First-principles data

FePt2Rh [I-4m2, No. 119], at 4 GPa
functional: SevenNet-l3i5 (machine-learned potential)
lowest Γ-point phonon frequency excluding acoustic modes (imaginary reported as negative): 35.29 cm⁻¹

PbWF6 [R-3, No. 148]
functional: vdW-DF
lowest Γ-point phonon frequency excluding acoustic modes (imaginary reported as negative): 72.05 cm⁻¹

In3P2As [Pmm2, No. 25]
functional: PET-OMAD-S (machine-learned potential)
lowest Γ-point phonon frequency excluding acoustic modes (imaginary reported as negative): 43.22 cm⁻¹
mean phonon thermal conductivity κ_ph at a temperature of 300 K: 26.54 W/(m·K)
κ_l,avg (300 K, no isotope scattering): 26.62 W/(m·K)

Mo2GaC MAX phase [P63/mmc, No. 194]
functional: PET-OMat-S (machine-learned potential)
lowest Γ-point phonon frequency excluding acoustic modes (imaginary reported as negative): 74.48 cm⁻¹

TiSi3Ge4 [Pm, No. 6]
functional: PET-OMat-S (machine-learned potential)
lowest Γ-point phonon frequency excluding acoustic modes (imaginary reported as negative): 55.84 cm⁻¹

Ba4Pt2ZnCuSb4 [Imm2, No. 44], -3% uniaxial strain along [001]
functional: PET-OMat-S (machine-learned potential)
lowest Γ-point phonon frequency excluding acoustic modes (imaginary reported as negative): 38.45 cm⁻¹

L12 MnNi3 [Pm-3m], +0.8% biaxial strain in the (001) plane
functional: GGA-PBEsol
lowest Γ-point phonon frequency excluding acoustic modes (imaginary reported as negative): 215.2 cm⁻¹

CuIn3As2S2 [P-4m2, No. 115], on the lattice of CuIn3P2S2
functional: SevenNet-l3i5 (machine-learned potential)
lowest Γ-point phonon frequency excluding acoustic modes (imaginary reported as negative): 42.96 cm⁻¹

CsCuCdSe2 [Cmme]
functional: GGA-PBEsol
lowest Γ-point phonon frequency excluding acoustic modes (imaginary reported as negative): -42.39 cm⁻¹
⟨ε_∞⟩: 5.766
zero-frequency electronic refractive index (directional average): 2.401

Ca2Sn3Al [Cm, No. 8], on the lattice of Ca2Ga3Al
functional: r²SCAN
lowest Γ-point phonon frequency excluding acoustic modes (imaginary reported as negative): 67.91 cm⁻¹

Zn3CdBi2P2N8 [P1, No. 1], on the lattice of Zn3CdIn2P2N8
functional: PET-MAD-S 1.6 (machine-learned potential)
lowest Γ-point phonon frequency excluding acoustic modes (imaginary reported as negative): 59.95 cm⁻¹

Cu3Sn4 [C2/m, No. 12]
functional: GGA-PBEsol
lowest Γ-point phonon frequency excluding acoustic modes (imaginary reported as negative): 63.97 cm⁻¹

Ti3Mo3Ge2Si [P-62m, No. 189]
functional: HSE
lowest Γ-point phonon frequency excluding acoustic modes (imaginary reported as negative): 120.4 cm⁻¹

IrAgCuAl [F-43m, No. 216], on the lattice of IrPdCuAl
functional: HSE
lowest Γ-point phonon frequency excluding acoustic modes (imaginary reported as negative): 151.7 cm⁻¹

Ga2AlSb2As [Imm2, No. 44]
functional: GGA-PBEsol
lowest Γ-point phonon frequency excluding acoustic modes (imaginary reported as negative): 53.04 cm⁻¹
mean phonon thermal conductivity κ_ph at a temperature of 300 K: 22.70 W/(m·K)
κ_l,avg (300 K, no isotope scattering): 23.06 W/(m·K)

LiHfIrGe [F-43m, No. 216]
functional: GGA-PBEsol
lowest Γ-point phonon frequency excluding acoustic modes (imaginary reported as negative): 162.9 cm⁻¹
⟨ε_∞⟩: 16.80
zero-frequency electronic refractive index (directional average): 4.099
signed birefringence (n_ε − n_ω): 0.000

WCu4Al3 [P4/mmm, No. 123]
functional: PET-OMat-S (machine-learned potential)
lowest Γ-point phonon frequency excluding acoustic modes (imaginary reported as negative): 72.41 cm⁻¹

Nb4VCrC2N4 [Cm, No. 8], +1.5% biaxial strain in the (100) plane
functional: GGA-PBEsol
lowest Γ-point phonon frequency excluding acoustic modes (imaginary reported as negative): 167.8 cm⁻¹

Sc6Al2CO [Fm-3m]
functional: GGA-PBEsol
lowest Γ-point phonon frequency excluding acoustic modes (imaginary reported as negative): 114.5 cm⁻¹
electron-phonon coupling strength λ: 0.179
average distance an electron travels between collisions at 300 K: 9.222 nm

InGaS2Se [Cmc21, No. 36], -2.25% uniaxial strain along [010], other dimensions held
functional: rVV10
lowest Γ-point phonon frequency excluding acoustic modes (imaginary reported as negative): 39.30 cm⁻¹

titanium(II) telluride [I41md, No. 109], on the lattice of HfTe
functional: DFT-LDA
lowest Γ-point phonon frequency excluding acoustic modes (imaginary reported as negative): 103.0 cm⁻¹

Zr3Cu4Ga2 [P-62m, No. 189]
functional: HSE
lowest Γ-point phonon frequency excluding acoustic modes (imaginary reported as negative): 100.7 cm⁻¹

CaZn2PI3 [Pm]
functional: GGA-PBEsol
lowest Γ-point phonon frequency excluding acoustic modes (imaginary reported as negative): 26.22 cm⁻¹
⟨ε_∞⟩: 5.190
zero-frequency electronic refractive index (directional average): 2.278

Ca3PI3 [Pm], on the lattice of Cd3PI3
functional: r²SCAN
lowest Γ-point phonon frequency excluding acoustic modes (imaginary reported as negative): 29.03 cm⁻¹
⟨ε_∞⟩: 4.335
zero-frequency electronic refractive index (directional average): 2.082

CsKAuP [Ama2], on the lattice of RbKAuP
functional: GGA-PBEsol
lowest Γ-point phonon frequency excluding acoustic modes (imaginary reported as negative): 47.21 cm⁻¹

SrAuZnGa [R3m, No. 160]
functional: HSE
lowest Γ-point phonon frequency excluding acoustic modes (imaginary reported as negative): 58.20 cm⁻¹

Mg2CdZnO4 [R-3m, No. 166]
functional: PET-OMat-S (machine-learned potential)
lowest Γ-point phonon frequency excluding acoustic modes (imaginary reported as negative): 85.33 cm⁻¹
mean phonon thermal conductivity κ_ph at a temperature of 300 K: 5.627 W/(m·K)
lattice thermal conductivity perpendicular to the c axis at 300 K: 6.465 W/(m·K)
c-axis lattice thermal conductivity at 300 K: 3.951 W/(m·K)
κ_l,avg (300 K, no isotope scattering): 5.721 W/(m·K)

Sb2S2Se [R-3m, No. 166], -1.5% biaxial strain in the (0001) plane
functional: PET-MAD-S 1.6+D3(BJ) (machine-learned potential)
lowest Γ-point phonon frequency excluding acoustic modes (imaginary reported as negative): 56.37 cm⁻¹

Zr5Ni3 [P4/mmm, No. 123], on the lattice of Ti5Ni3
functional: GGA-PBEsol
lowest Γ-point phonon frequency excluding acoustic modes (imaginary reported as negative): 67.46 cm⁻¹

Ta2W2Cu [C2/m], on the lattice of Ta2W2Mo
functional: HSE
lowest Γ-point phonon frequency excluding acoustic modes (imaginary reported as negative): 68.05 cm⁻¹

GaAl3P2Sb2 [P-4m2]
functional: PET-OMat-S (machine-learned potential)
lowest Γ-point phonon frequency excluding acoustic modes (imaginary reported as negative): 55.22 cm⁻¹

ordered HgSe0.5S0.5 [C2/m, No. 12]
functional: GGA-PBEsol
lowest Γ-point phonon frequency excluding acoustic modes (imaginary reported as negative): 14.10 cm⁻¹